* rock-salt zirconium carbide (Fm-3m): rVV10 N(E) within ~0.2 eV of E_F 0.155 states/eV per atom, mean Fermi velocity ⟨v_F⟩ 5.540 10⁵ m/s, shear modulus (VRH average) 157.6 GPa, Hill-averaged Young's modulus 380.3 GPa, elastic tensor component C11 445.4 GPa, elastic tensor component C12 101.5 GPa; vs measured: shear modulus 172 GPa (single crystal, 298 K, carbon-deficient, C/Zr 0.94-0.89), Young's modulus 400 GPa (B1), C11 472 GPa (cubic, single crystal, 298 K), C12 98.7 GPa (single crystal, 298 K, carbon-deficient, ZrC0.89 to ZrC0.94)
* WMoN3F3 (Cm): PBEsol N(E) within ~0.2 eV of E_F 0.386 states/eV per atom
* IrCu3 (C2/m): PBEsol N(E) within ~0.2 eV of E_F 0.678 states/eV per atom, mean Fermi velocity ⟨v_F⟩ 3.766 10⁵ m/s
* LiScZr2 (Pmm2), P = 6 GPa: PBEsol N(E) within ~0.2 eV of E_F 1.115 states/eV per atom
* NbSiC2 (P3m1): PBE N(E) within ~0.2 eV of E_F 0.255 states/eV per atom
* NiCoPt2 (Cmmm): vdW-DF-cx N(E) within ~0.2 eV of E_F 1.294 states/eV per atom, mean Fermi velocity ⟨v_F⟩ 2.957 10⁵ m/s, spin polarisation in the vicinity of the Fermi level -57.98 %, maximum atom-resolved spin moment 1.785 μ_B
* NiPd2In (F-43m), P = 6 GPa: LAK N(E) within ~0.2 eV of E_F 0.437 states/eV per atom, mean Fermi velocity ⟨v_F⟩ 5.855 10⁵ m/s
* Mn3RuSi4 (R3), P = 4 GPa: optB86b-vdW N(E) within ~0.2 eV of E_F 0.673 states/eV per atom, spin polarisation in the vicinity of the Fermi level -45.33 %, maximum atom-resolved spin moment 0.931 μ_B
* Fe3CoPtNi (P4mm): optB88-vdW N(E) within ~0.2 eV of E_F 1.028 states/eV per atom, spin polarisation in the vicinity of the Fermi level -69.36 %, maximum atom-resolved spin moment 2.863 μ_B
* Ni3Ag3Sn2 (Pmm2): SCAN N(E) within ~0.2 eV of E_F 0.596 states/eV per atom
* CoNi2Si6 (P-3m1): PBEsol N(E) within ~0.2 eV of E_F 0.172 states/eV per atom
* ZrWC2 (Pmm2), -1% uniaxial strain along [001]: r²SCAN N(E) within ~0.2 eV of E_F 0.686 states/eV per atom, mean Fermi velocity ⟨v_F⟩ 3.095 10⁵ m/s, strain energy 1.492 meV/atom, longitudinal stress in uniaxial tension (+) or compression (−) -4.071 GPa